Computed values

GaIr4Sc5 [P4/mmm, tetragonal], neutral gallium-on-iridium antisite defect (site 1 of 2), 40-atom cell by DFT-PBEsol → mean radial shift ⟨Δr⟩ of the defect's first neighbours (negative if inward) 0.026 Å, maximum host-atom displacement 0.029 Å
Fe8MgSc3 [R3m, rhombohedral], neutral iron vacancy (site 2 of 4), 36-atom cell by DFT-PBEsol → mean radial shift ⟨Δr⟩ of the defect's first neighbours (negative if inward) 0.017 Å, maximum host-atom displacement 0.066 Å